Calculated properties

F6 Li1 Tc1 in Fm-3m, No. 225 / rVV10 / heat of formation -2.40 eV atom⁻¹
TaNi5 in P-62m, -3% uniaxial strain along [0001] / HSE06 / theoretical bandgap energy 0.00 eV
Hf1 S8 Si2 Ti1 in I-4m2, No. 119 / r²SCAN (remark: doubtful) / static relative permittivity 17.8
Ag1 As2 Ba2 Li1 in P-6m2, No. 187 / mBJ / average electron effective mass 0.44 m_0
I1 La2 Ni2 in P-6m2, No. 187 / HISS / theoretical bandgap energy 0.00 eV
BaGa3Al in I4mm / WC / DOS near E_F (about ±0.2 eV) 0.303 states/eV per atom
Ba1 Cu1 Si2 in R-3m, No. 166 / r²SCAN / DOS near E_F (about ±0.2 eV) 0.327 states/eV per atom / ħω_p (directional average) 3.926 eV / intraband plasma frequency ω_p (E ∥ ab) 4.274 eV / c-axis Drude plasma frequency 3.114 eV / orientation-averaged ρλ product 21.64 10⁻¹⁶ Ω m² / in-plane ρλ product 19.19 10⁻¹⁶ Ω m²
As3 P1 S6 in Pm, No. 6 / r²SCAN / hole effective mass (harmonic mean over directions) 0.559 m_0
As1 Hg1 I3 Zn2 in Pm, No. 6, (010) biaxial strain, ε = +1.6% / r²SCAN / volume per atom 35.8 Å3/atom
Ba1 La1 Si2 Zn2 in P-3m1, No. 164 / GGA-PBEsol / elastic stiffness coefficient c33 96.80 GPa / elastic stiffness coefficient c44 38.65 GPa / Poisson's ratio from the Hill-averaged bulk and shear moduli 0.222 / longitudinal sound velocity v_l (polycrystalline) 4.750 km s⁻¹ / speed of sound (shear waves, polycrystal) 2.841 km s⁻¹ / Debye characteristic temperature from elastic data 325.8 K
Be1 Mg1 P4 Pb2 in I-4, No. 82 / PET-OMAD-S (machine-learned potential) / volume per atom 23.2 Å3/atom
InGaAlP3 in Cm / EV93 / hole effective mass (harmonic mean over directions) 0.321 m_0
Ga1 Mo1 W1 in I4mm, No. 107 / HSE06 / theoretical bandgap energy 0.00 eV
C2 Cr2 N1 Nb1 in Amm2, No. 38 / HSE06 / lowest Γ-point phonon frequency excluding acoustic modes (imaginary reported as negative) 286.3 cm⁻¹
IrO2 in P42/mnm, +3.38% shear strain between [100] and [001] / GGA-PBEsol / DOS near E_F (about ±0.2 eV) 0.477 states/eV per atom / elastic strain energy 4.203 meV atom⁻¹ / shear component of the stress tensor 3.795 GPa
Br1 Cl4 I1 Rb2 Se1 in I4mm, No. 107, (110) biaxial strain, ε = +2.4% / r²SCAN / elastic strain energy 2.304 meV atom⁻¹ / mean in-plane stress σ_∥ (positive = tensile) 0.446 GPa